Q: What does r2SCAN give for orthorhombic Cd2SnO4?
A: The mean Bader basin volume (Cd) is 14.2 Å³, the mean Bader basin volume (Sn) is 10.1 Å³ and the mean Bader basin volume (O) is 12.6 Å³.

Task: estimate the r2SCAN result for WPd12Ga3 in P4/mmm.
Answer: mean Bader basin volume (W) 13.6 Å³, mean Bader basin volume (Pd) 15.5 Å³ and mean Bader basin volume (Ga) 12.2 Å³

Q: What does r2SCAN+rVV10 give for RbTl2ZrI8 in P-1?
A: The mean Bader basin volume (Rb) is 32.1 Å³, the mean Bader basin volume (Tl) is 31.3 Å³, the mean Bader basin volume (Zr) is 14.2 Å³ and the mean Bader basin volume (I) is 46.3 Å³.

Q: What does r2SCAN give for Y2ZrPd3Al3 in Amm2?
A: The mean Bader basin volume (Y) is 15.2 Å³, the mean Bader basin volume (Zr) is 15.2 Å³, the mean Bader basin volume (Pd) is 28.3 Å³ and the mean Bader basin volume (Al) is 14.0 Å³.

Task: estimate the r2SCAN result for YIn2F4 in I4/mmm.
Answer: mean Bader basin volume (Y) 12.5 Å³, mean Bader basin volume (In) 32.0 Å³ and mean Bader basin volume (F) 18.8 Å³

Task: estimate the r2SCAN+rVV10 result for Si3H in R-3m.
Answer: mean Bader basin volume (Si) 19.6 Å³ and mean Bader basin volume (H) 12.8 Å³

Task: estimate the r2SCAN result for WTe3O12 in P-1.
Answer: mean Bader basin volume (W) 8.5 Å³, mean Bader basin volume (Te) 8.2 Å³ and mean Bader basin volume (O) 13.0 Å³

Q: What does r2SCAN give for Mg12Ag2Ga5 in C2/m?
A: The mean Bader basin volume (Mg) is 8.9 Å³, the mean Bader basin volume (Ag) is 46.6 Å³ and the mean Bader basin volume (Ga) is 36.6 Å³.

Task: estimate the r2SCAN result for BaSr8Ca3 in P-31m.
Answer: mean Bader basin volume (Ba) 54.1 Å³, mean Bader basin volume (Sr) 49.4 Å³ and mean Bader basin volume (Ca) 54.4 Å³

Task: estimate the r2SCAN+rVV10 result for AuS3O9F3 in P21/c.
Answer: mean Bader basin volume (Au) 16.8 Å³, mean Bader basin volume (S) 3.8 Å³, mean Bader basin volume (O) 16.2 Å³ and mean Bader basin volume (F) 15.2 Å³

Q: What does r2SCAN give for åkermanite-type Sr2CuSi2O7?
A: The mean Bader basin volume (Sr) is 17.5 Å³, the mean Bader basin volume (Cu) is 11.5 Å³, the mean Bader basin volume (Si) is 2.9 Å³ and the mean Bader basin volume (O) is 16.3 Å³.

Task: estimate the r2SCAN result for CuPtSbS2 in Cmc21.
Answer: mean Bader basin volume (Cu) 13.5 Å³, mean Bader basin volume (Pt) 19.8 Å³, mean Bader basin volume (Sb) 19.5 Å³ and mean Bader basin volume (S) 21.5 Å³

Q: What does r2SCAN give for Zr4NiRu in I422?
A: The mean Bader basin volume (Zr) is 18.0 Å³, the mean Bader basin volume (Ni) is 19.6 Å³ and the mean Bader basin volume (Ru) is 24.4 Å³.

Task: estimate the r2SCAN result for Ti3Fe2Ga in P4/mmm.
Answer: mean Bader basin volume (Ti) 10.6 Å³, mean Bader basin volume (Fe) 17.1 Å³ and mean Bader basin volume (Ga) 19.1 Å³

Task: estimate the r2SCAN result for Ca3Cm2Sb3O14 in P-1.
Answer: mean Bader basin volume (Ca) 11.7 Å³, mean Bader basin volume (Cm) 16.6 Å³, mean Bader basin volume (Sb) 9.0 Å³ and mean Bader basin volume (O) 14.0 Å³

Task: estimate the r2SCAN+rVV10 result for Pb2InI5 in I4/mcm.
Answer: mean Bader basin volume (Pb) 25.7 Å³, mean Bader basin volume (In) 31.2 Å³ and mean Bader basin volume (I) 42.6 Å³